Calculations on ScIn$_3$Al$_2$N$_6$ (space group P3m1) with PET-OMAD-S (machine-learned potential) yield a mean atomic volume of 13.6 Å^3/atom.